GGA-PBEsol predicts that WPt$_{5}$ (space group #155) has a bulk modulus of 308 GPa.
GGA-PBEsol predicts that ordered Cd$_{0.5}$Zn$_{0.5}$S (space group #160) (+4.5% shear, axes [0001] and [11-20]) has a mean distance to the nearest neighbour of 2.384 Å, a shortest distance from S to its first shell of neighbours of 2.311 Å and a longest distance from S to its first shell of neighbours of 2.511 Å.
r²SCAN predicts that Ba$_{4}$CaBi$_{2}$O$_{2}$ (space group #123) has a hole mass (harmonic mean over directions) of 0.144 m_e, a highest zone-centre vibration of the computed cell of 411.5 cm⁻¹ and an energy of mixing from Ba5Bi2O2 and Ca5Bi2O2 in the P4/mmm structure of -13.11 meV/atom.
GGA-PBEsol gives LaGeN$_{2}$F (space group #63) (-0.8% uniaxial deformation along [100]) a calculated band gap of 1.4 eV.
HISS predicts that MgCd$_{5}$S$_{2}$Te$_{4}$ (space group #156) (at 1.5 GPa) (remark: without LO-TO splitting) has a top optical phonon of 384 cm-1.
GGA-PBEsol gives V$_{2}$AgGa (space group #123) a resistivity times mean free path, ρλ (mean over directions) of 8.328 10⁻¹⁶ Ω m², a resistivity times mean free path, ρλ (in the basal plane) of 6.869 10⁻¹⁶ Ω m², a resistivity times mean free path, ρλ (along c) of 14.48 10⁻¹⁶ Ω m² and a Poisson's ratio (Hill average) of 0.366.
SOGGA gives ScHfRuCo (space group F-43m) a density of states within about 0.2 eV of the Fermi level of 0.413 states/eV per atom and a mean Fermi velocity of 3.925 10⁵ m/s.
GGA-PBEsol predicts that K$_{2}$TiRuO$_{6}$ (space group #225) (remark: without LO-TO splitting) has a top optical phonon of 805 cm-1.
r²SCAN predicts that Ta$_{3}$CuZn$_{2}$ (space group #123) has a density of 13.24 g/cm³, a mean distance to the nearest neighbour of 2.770 Å, a lattice constant a of 2.819 Å, a lattice constant c of 11.63 Å and a mean distance from the Ta site to its 12 nearest neighbours of 2.794 Å.
HSE12s+SOC gives Cu$_{2}$GeSeTe$_{2}$ (space group #8) a volume of 25 Å³/atom.
optB86b-vdW predicts that Y6NbSe12 (space group R-3) has a calculated band gap of 0.0 eV.
LDA gives wolframite-type ScTaO$_{4}$ (space group #13) (ε$_{biax}$ = +1.5% in the (010) plane) a calculated smallest direct gap of 3.872 eV.
r²SCAN predicts that BaZnGa (space group #194) has a volume of 29 Å³/atom.
r²SCAN predicts that CsTaO3 (space group R-3) has a lowest optical phonon at the zone centre (negative if imaginary) of 67.19 cm⁻¹.
PET-OMAD-S+D3(BJ) (machine-learned potential) gives RbBaSbCl$_{6}$ (space group #149) (remark: doubtful: it relaxed to a cell whose proportions differ from the given one's by over 8%) a lowest optical phonon at the zone centre (negative if imaginary) of -34.74 cm⁻¹.
MACE-MPA-0 (machine-learned potential) predicts that Sc$_{2}$SbSe (space group #123) has an elastic constant C44 of 30.15 GPa, a Poisson's ratio (Hill average) of 0.235, a longitudinal speed of sound in a polycrystal of 4.832 km/s, a transverse speed of sound in a polycrystal of 2.844 km/s and an elastic Debye temperature of 329.2 K.
r²SCAN predicts that Au$_{5}$ZnAl$_{2}$ (space group #65) has an energy of formation of -0.2 eV/atom.
LDA gives GaBi3Se3Te3 (space group Pm) (remark: doubtful: it includes the strain energy of another functional's geometry) an energy of formation of -0.2 eV/atom.
PET-MAD-S 1.6 (machine-learned potential) predicts that V$_{5}$Pt$_{3}$ (space group #115) has a volume of 14 Å³/atom.
r2SCAN+D3(BJ) gives ordered In$_{1.5}$Ga$_{0.5}$Te$_{5}$ (space group #8) an energy of formation of -0.3 eV/atom.
GGA-PBEsol predicts that Rh$_{2}$Al$_{2}$Sn (space group #164) has a calculated band gap of 0.0 eV.
MACE-MPA-0 (machine-learned potential) gives La$_{2}$CdCuSi$_{2}$ (space group #187) (remark: without LO-TO splitting) a top optical phonon of 297 cm-1.
HSE06+D3(BJ) gives HfZrTiTeS$_{5}$ (space group #1) a calculated band gap of 0.8 eV.
HISS gives BaSrAg4 (space group Immm) a volume of 29 Å³/atom.